Simulation summary

Li3AsO4 (lithium arsenate) [Pmn2_1] (under biaxial strain of +1.5% in the (001) plane) was studied in PBE (remark: doubtful), where its harmonic average of the effective mass of holes over crystal directions equals 3.008 m₀.